Calculations on Al3Sc thermal ALD (Sc(acac)3 → Al(C2H5)3) on Al/Sc-terminated Al3Sc(111) (doses: 10 Pa for 2 s then 100 Pa for 10 s, with 5 s purges, acac: acetylacetonate) with a mean-field microkinetic model on rev-vdW-DF2 (worse than guessing on published processes) (remark: this model missed its lab check; the model has no sink for the precursor's carbon, so any that stays limits growth; no growth of Al3Sc, with solid C favoured; that may be false, as this functional puts deposition too far uphill) yield a net Al growth per cycle (200 °C) of 0.00 atoms/nm² and a net Sc growth per cycle (200 °C) of 0.00 atoms/nm².
With transition-state theory on r2SCAN+rVV10, we obtain for MoCl5 adsorbed on a full inhibitor layer of butyl(dimethylamino)dimethylsilane (bound by SiMe2(nBu)(NMe2) + H* → SiC6H15* + C2H7N; 2.1 per nm²), less one molecule per cell, on amorphous SiO2 film surface with an areal OH density of 4.1/nm² (surface cell area 1.45 nm²) (remark: not checked against measurements; one patch of a glass that a learned potential made; the slab has a lower form; with estimated vibrations) a Arrhenius activation energy of molecular desorption (400 °C) of 0.53 eV, a log10 of the prefactor of molecular desorption in s⁻¹ (400 °C) of 16.5, a log10 of the rate constant of molecular desorption in s⁻¹ (250 °C) of 11.4 and a log10 of the rate constant of molecular desorption in s⁻¹ (400 °C) of 12.6.
With HISS, we obtain for an O vacancy in amorphous In-Zn oxide (In:Zn = 1:3) (153-atom sample no. 1, Fermi level at the conduction band minimum, against ½O2) (remark: a learned potential made the glass; not checked against measurements) a formation energy at the most stable site (charge +2) of 3.01 eV and a formation energy at the most stable site (charge 0) of 2.76 eV.
Calculations on the reaction Ru(cymene)(chd)* → Ru(cyclo[C(CH(CH3)2)CHCHC(CH2)CHCH])(chd)* + H* on Ru(0001) precovered with 5.0 H per nm² (1.59 nm² cell, chd: 1,3-cyclohexadiene, cymene: p-cymene) with harmonic transition-state theory on r2SCAN+rVV10//rev-vdW-DF2 (remark: the same calculation in rev-vdW-DF2 missed its lab check on clean surfaces' barriers; the search may have missed a lower arrangement of the layer; may be too fast, as any rise to the separated fragments isn't counted) yield a log10 of the forward rate constant in s⁻¹ (200 °C) of 10.4, a log10 of the forward rate constant in s⁻¹ (300 °C) of 10.9 and a log10 of the forward rate constant in s⁻¹ (400 °C) of 11.3.
With ωB97X-D3(BJ), we obtain for gaseous ScCp3 (name: tris(cyclopentadienyl)scandium) a zero-point energy of 6.956 eV.
With ωB97X-D3(BJ), we obtain for gaseous MoOCl (name: chlorooxomolybdenum) a Mo-O distance of 1.661 Å, a Mo-Cl distance of 2.284 Å and a Cl-Mo-O angle of 136 degrees.
Calculations on a Zn atom (bonded to 4 O at 1.93 to 2.04 Å) in a-InGaZnO4 cooled at a rate of 270 × 10¹² K/s (pristine structure from quench run 2) with r2SCAN meta-GGA (remark: such values missed their lab check; a learned potential made the glass) yield a quadrupole coupling C_Q of ⁶⁷Zn of -21.5 MHz and a field-gradient asymmetry η of 0.66.
With HSE06 on r2SCAN geometries, we obtain for an In atom (bonded to 5 O; 2.88 Å from the defect) at an O vacancy holding one H (charge -1; as H on metal; the missing O was bonded to 1 In, 1 Ga and 1 Zn; nearest metals Ga at 1.4 Å, In at 1.8 Å, Zn at 2.2 Å, In at 3.2 Å and Zn at 3.3 Å) in a-InGaZnO (In:Ga:Zn = 4:2:3) (remark: such values missed their lab check, which had only other elements; a learned potential made the glass; it may ionize in a larger cell; metals trap two of the electrons, and in HSE06 such forms are almost never as stable as charge +1) a quadrupole coupling C_Q of ¹¹⁵In of -121 MHz.
Calculations on gaseous GaCl(NMe2)2 (name: chlorobis(dimethylamido)gallium) with ωB97X-D3(BJ) yield a Ga-Cl distance of 2.150 Å, a Ga-N distance (center to ligand) of 1.808 Å, a Cl-Ga-N angle of 116 degrees and a N-Ga-N angle of 128 degrees.
Calculations on an interstitial O2 molecule in 5:1:3 amorphous In-Ga-Zn oxide (ratio In:Ga:Zn) (void-adjacent site whose q = 0 configuration is triplet O2 bound end-on to In, O–In = 2.59 Å, distal O not metal-bound) with HSE06 hybrid DFT (remark: a learned potential made the glass; not checked against measurements, and a related check on crystals missed; one site in one model) yield an effective correlation energy U of 0.58 eV.
Calculations on the reaction C3H9OSi* + H2 → C3H10OSi + H* at a full inhibitor layer of (diethylamino)trimethylsilane (bound by SiMe3(NEt2) + H* → SiC3H9* + C4H11N; 2.7 per nm²) on amorphous Al2O3 with 7.2 OH per nm² (1.11 nm² cell, gas at 10 Pa) with transition-state theory on optB88-vdW//r2SCAN+rVV10 (remark: r2SCAN+rVV10 missed its lab check on layers' densities and losses; one patch of a glass that a learned potential made; the slab has a lower form) yield a Arrhenius activation energy of the reaction from the adsorbed state (250 °C) of 1.77 eV, a log10 of the rate constant of the reaction from the adsorbed state in s⁻¹ (250 °C) of -6.8, a log10 of the reverse rate constant in s⁻¹ (250 °C) of 7.7, a Arrhenius activation energy of desorption of the gaseous product (250 °C) of 1.22 eV, a log10 of the rate constant of desorption of the gaseous product in s⁻¹ (250 °C) of 6.6 and a log10 of the reaction probability per collision (250 °C) of -20.8.
With optB88-vdW//rev-vdW-DF2, we obtain for the reaction Al(N(CH3)2)(Me-amd)* → Al(Me-amd)* + N(CH3)2* on Al/Rh-terminated RhAl(110) (Me-amd: N,N'-dimethylacetamidinate) (remark: the same calculation in rev-vdW-DF2 missed its lab check) an activation barrier from the adsorbed reactant of 0.93 eV.